Simulation summary

an N vacancy with added F near the interface of SiO2 on GaN(1-100) (0.5 Å into the GaN from interface 1) was studied in r2SCAN (remark: one site in one model; the defect moves or rebonds away from this site; includes a wider rearrangement of the stack; not checked against measurements), where its energy gained by binding F, relative to interstitial F 5.2 Å into GaN, for EF at the GaN valence-band edge equals 3.49 eV.